Computed values

Task: estimate the r2SCAN result for Sc<sub>2</sub>HCl<sub>2</sub> (space group C2/m, no. 12).
Answer: mean atomic volume 19 Å³/atom

Task: estimate the LDA result for MgB<sub>2</sub>O<sub>4</sub> (space group C2/c, no. 15).
Answer: mean atomic volume 8 Å³/atom